First-principles data

Q: What does DFT-PBEsol give for a substitutional Al impurity at the Pt site (6-fold site) in SrPt₄B [P6/mmm] (1 in 24)?
A: The DOS within ~0.4 eV of E_F is 0.392 states/eV per atom.

Task: estimate the DFT-HSE06 result for the Cd₂Zn₂S₃Se (112̄0) surface [R3m] (8.0 Å film).
Answer: E_surf 0.4 J/m^2

Task: estimate the DFT-r2SCAN result for a substitutional In impurity at the B site in NaBTiO₄ [I4̄] (1 in 5).
Answer: substitution energy 3.2 eV

Task: estimate the r²SCAN+D3(BJ) result for a substitutional Si impurity at the N site (site 3 of 4) in Y₆ScInN₈ [P2/m] (1 in 16).
Answer: total spin magnetic moment of the cell 1 Bohr magnetons and largest atomic spin magnetic moment 0.223 Bohr magnetons